First-principles data

DFT (LDA) gives AgNCO (space group P21/m) (remark: doubtful: it includes the strain energy of another functional's geometry) a ΔHf of -0.33 eV/atom. In experiments on it, the formation enthalpy is -21.2 kcal/mol, or -0.23 eV/atom (cyanate, single crystal).
hybrid DFT (HSE06) predicts that a (100)-oriented MoAl surface (space group P4/nmm, no. 129) (thickness t = 9.6 Å) has a calculated energy gap of 0.00 eV.
DFT (r2SCAN) gives Co-site Rh (Rh_Co) in A15 V3Co (site fraction 1/8) a near-Fermi-level density of states (DOS, window half-width ≈ 0.4 eV) of 0.934 states/eV per atom.
WC gives the (11-20) surface of HfNiGe (space group P63mc) (8.1 Å film) (remark: doubtful: it includes the strain energy of another functional's geometry) a γ_surf of 2.47 J/m2.
PET-OMat-S+D3(BJ) (machine-learned potential) predicts that Br substituting for Te (site 2 of 2) in CaIn2Te4 (space group Cccm) (1 in 16) has a ΔE_sub of -1.01 eV.
DFT-PBEsol predicts that the (11-20) surface of V3PO7 (space group R3m) (8.0 Å film) has a work function φ of 4.22 eV.
PBEsol+U gives a (001) film of Ni4ZnO5 (about 7 Å thick ({110} on the underlying cubic axes), with Mn for the outermost Ni) an EA of 3.71 eV.
HSE03 gives LiY3 (space group P63/mmc, no. 194) (remark: doubtful: the cell and its end members may not have kept one structure) a ΔE_mix vs. P63/mmc Li and P63/mmc Y of 199.8 meV per atom.
DFT (r2SCAN) gives Bi2VSbO8 (space group I-4, no. 82) a volume of 13.2 Å³ per atom.
DFT (LDA) gives a sheet of In6TeS3Se2 (space group Cm) (2 layers) a calculated energy gap of 0.97 eV.
DFT-PBEsol gives a (001) slab of Co2Ag2Cu (film thickness ~11 Å, plane indexed on the ordered lattice, In replacing the outermost Ag atoms) a near-Fermi-level density of states (DOS, window half-width ≈ 0.2 eV) of 1.128 states/eV per atom, an electron spin polarization in an energy window around EF of -65.59 % and a maximum spin magnetic moment on a single atom of 1.714 μB.
DFT-PBEsol gives ScZn2Ge (space group P4/mmm, no. 123) a near-Fermi-level density of states (DOS, window half-width ≈ 0.4 eV) of 0.302 states/eV per atom.